1. In–I pair (neutral atoms, isolated), lowest-energy state found, zero impact parameter, as a function of c.m. collision energy: scalar-relativistic Hartree-Fock (remark: not checked against measurements) distance of closest approach (at 1000 eV) 0.738 Å, distance of closest approach (at 3000 eV) 0.531 Å
2. Ta–Os pair (neutral atoms, isolated), lowest-energy state found, zero impact parameter, as a function of c.m. collision energy: scalar-relativistic Hartree-Fock (remark: not checked against measurements) distance of closest approach (at 300 eV) 0.981 Å, distance of closest approach (at 1000 eV) 0.759 Å, distance of closest approach (at 3000 eV) 0.578 Å
3. He–Cs pair (neutral atoms, isolated), lowest-energy state found, zero impact parameter, as a function of c.m. collision energy: scalar-relativistic r²SCAN (remark: not checked against measurements) distance of closest approach (at 1000 eV) 0.2941 Å, distance of closest approach (at 3000 eV) 0.170 Å
4. He–Rb pair (neutral atoms, isolated), lowest-energy state found, zero impact parameter, as a function of c.m. collision energy: scalar-relativistic r²SCAN (remark: not checked against measurements) distance of closest approach (at 1 eV) 1.964 Å, distance of closest approach (at 3 eV) 1.643 Å, distance of closest approach (at 10 eV) 1.290 Å, distance of closest approach (at 30 eV) 0.952 Å, distance of closest approach (at 100 eV) 0.642 Å, distance of closest approach (at 300 eV) 0.4294 Å
5. an isolated pair of neutral As and Ag atoms, lowest electronic state found, head-on collision, by centre-of-mass energy: scalar-relativistic MP2 (remark: not checked against measurements) distance of closest approach (at 1 eV) 1.873 Å, distance of closest approach (at 3 eV) 1.767 Å, distance of closest approach (at 10 eV) 1.581 Å, distance of closest approach (at 30 eV) 1.366 Å, distance of closest approach (at 100 eV) 1.115 Å, distance of closest approach (at 300 eV) 0.887 Å
6. C–Si pair (neutral atoms, isolated), lowest-energy state found, zero impact parameter, as a function of c.m. collision energy: scalar-relativistic MP2 (remark: not checked against measurements; less sure, as one determinant describes the pair poorly) distance of closest approach (at 1 eV) 1.304 Å, distance of closest approach (at 3 eV) 1.247 Å, distance of closest approach (at 10 eV) 1.114 Å
7. Mg–K pair (neutral atoms, isolated), lowest-energy state found, zero impact parameter, as a function of c.m. collision energy: scalar-relativistic MP2 (remark: not checked against measurements) distance of closest approach (at 1000 eV) 0.4149 Å, distance of closest approach (at 3000 eV) 0.2513 Å
8. Zn–Br pair (neutral atoms, isolated), lowest-energy state found, zero impact parameter, as a function of c.m. collision energy: scalar-relativistic CCSD(T) (remark: not checked against measurements) distance of closest approach (at 1000 eV) 0.589 Å, distance of closest approach (at 3000 eV) 0.4093 Å
9. Al–W pair (neutral atoms, isolated), lowest-energy state found, zero impact parameter, as a function of c.m. collision energy: scalar-relativistic MP2 (remark: not checked against measurements; lacks spin-orbit coupling, which matters here) distance of closest approach (at 1 eV) 1.951 Å, distance of closest approach (at 3 eV) 1.817 Å, distance of closest approach (at 10 eV) 1.570 Å, distance of closest approach (at 30 eV) 1.308 Å, distance of closest approach (at 100 eV) 1.033 Å
10. Be–Ne pair (neutral atoms, isolated), lowest-energy state found, zero impact parameter, as a function of c.m. collision energy: scalar-relativistic Hartree-Fock (remark: not checked against measurements) distance of closest approach (at 1000 eV) 0.1995 Å, distance of closest approach (at 3000 eV) 0.1052 Å
11. Pd–La pair (neutral atoms, isolated), lowest-energy state found, zero impact parameter, as a function of c.m. collision energy: scalar-relativistic r²SCAN (remark: not checked against measurements; r2SCAN's free La atom has a configuration that isn't the lowest in CCSD(T)) distance of closest approach (at 1 eV) 1.806 Å, distance of closest approach (at 3 eV) 1.744 Å, distance of closest approach (at 10 eV) 1.614 Å, distance of closest approach (at 30 eV) 1.431 Å, distance of closest approach (at 100 eV) 1.194 Å
12. an isolated pair of neutral Rh and Lu atoms, lowest electronic state found, head-on collision, by centre-of-mass energy: scalar-relativistic ωB97M-V (remark: not checked against measurements) distance of closest approach (at 1000 eV) 0.709 Å, distance of closest approach (at 3000 eV) 0.524 Å
13. an isolated pair of neutral Cr and Ga atoms, lowest electronic state found, head-on collision, by centre-of-mass energy: scalar-relativistic MP2 (remark: not checked against measurements; less sure, as one determinant describes the pair poorly) distance of closest approach (at 30 eV) 1.257 Å
14. Ru–Tl pair (neutral atoms, isolated), lowest-energy state found, zero impact parameter, as a function of c.m. collision energy: scalar-relativistic PBE0 (remark: not checked against measurements; lacks spin-orbit coupling, which matters here) distance of closest approach (at 1 eV) 2.081 Å, distance of closest approach (at 3 eV) 1.970 Å, distance of closest approach (at 10 eV) 1.774 Å, distance of closest approach (at 30 eV) 1.534 Å, distance of closest approach (at 100 eV) 1.248 Å
15. Li–Ga pair (neutral atoms, isolated), lowest-energy state found, zero impact parameter, as a function of c.m. collision energy: scalar-relativistic PBE0 (remark: not checked against measurements) distance of closest approach (at 1 eV) 1.768 Å, distance of closest approach (at 3 eV) 1.518 Å, distance of closest approach (at 10 eV) 1.188 Å, distance of closest approach (at 30 eV) 0.900 Å, distance of closest approach (at 100 eV) 0.646 Å, distance of closest approach (at 300 eV) 0.4411 Å
16. Ba–Pb pair (neutral atoms, isolated), lowest-energy state found, zero impact parameter, as a function of c.m. collision energy: scalar-relativistic r²SCAN (remark: not checked against measurements; lacks spin-orbit coupling, which matters here) distance of closest approach (at 1 eV) 2.385 Å, distance of closest approach (at 3 eV) 2.219 Å, distance of closest approach (at 10 eV) 1.959 Å, distance of closest approach (at 30 eV) 1.672 Å, distance of closest approach (at 100 eV) 1.339 Å